Simulation summary

a-HfO2 on monolayer MoS2, mean line of the regular S atoms inside the monolayer MoS2 in a stack by PBEsol on HSE06+D3(BJ) geometries (remark: one small model of the interface) → std. dev. over atoms of the initial-state S 2p BE shift 0.06 eV